crystal, space group, system, functional, remark, result
4H-SiC, -, "Zn replacing Si (Zn_Si), 4H, hexagonal Si site, charge state -2", DFT-HSE06, "from a small supercell, whose images affect the defect strongly", on-site force constant of Zn along the softest direction 13.1 eV/Å²; intermediate principal on-site spring constant k_mid of zinc 13.7 eV/Å²; largest eigenvalue of the on-site force-constant matrix of Zn 13.7 eV/Å²
beta-Si3N4, -, "Zn interstitial (Zn_i), charge state +2", DFT-r2SCAN, "rough, as an atom is too loosely held to be harmonic", on-site force constant of Zn along the softest direction 1.3 eV/Å²; intermediate principal on-site spring constant k_mid of zinc 7.4 eV/Å²; largest eigenvalue of the on-site force-constant matrix of Zn 7.4 eV/Å²
wurtzite GaN, P63mc, "interstitial Zn, charge +2", DFT-r2SCAN, -, on-site force constant of Zn along the softest direction 9.8 eV/Å²; intermediate principal on-site spring constant k_mid of zinc 15.8 eV/Å²; largest eigenvalue of the on-site force-constant matrix of Zn 15.8 eV/Å²
diamond (C), -, "Zn interstitial (Zn_i), charge state +2", DFT-r2SCAN, -, isotropic on-site force constant of Zn 43.2 eV/Å²
diamond-cubic Ge, Fd-3m, "Zn on Ge's site, charge -2", DFT-r2SCAN, -, isotropic on-site force constant of Zn 8.7 eV/Å²
wurtzite AlN, P63mc, "Zn interstitial (Zn_i), charge state +2", DFT-r2SCAN, -, on-site force constant of Zn along the softest direction 9.4 eV/Å²; intermediate principal on-site spring constant k_mid of zinc 9.6 eV/Å²; largest eigenvalue of the on-site force-constant matrix of Zn 23.3 eV/Å²
zinc-blende GaAs, F-43m, "Zn replacing Ga (Zn_Ga), charge state -1", DFT-HSE06, -, isotropic on-site force constant of Zn 7.2 eV/Å²
c-BN, -, "Zn incorporated on the B sublattice, charge state -1", DFT-r2SCAN, -, isotropic on-site force constant of Zn 30.1 eV/Å²
c-Si, -, "substitutional Zn dopant (Zn_Si), charge state -2", DFT-PBEsol, -, isotropic on-site force constant of Zn 9.3 eV/Å²
cubic AlSb, F-43m, "Zn replacing Al (Zn_Al), charge state -1", DFT-PBEsol, -, isotropic on-site force constant of Zn 5.8 eV/Å²
sphalerite-type CdTe, -, "Zn replacing Cd (Zn_Cd), electrically neutral", DFT-HSE06, its small supercell probably lowers the symmetry; a lower structure may have been missed; this charge state may not be the stable one, on-site force constant of Zn along the softest direction 4.3 eV/Å²; intermediate principal on-site spring constant k_mid of zinc 4.4 eV/Å²; largest eigenvalue of the on-site force-constant matrix of Zn 4.4 eV/Å²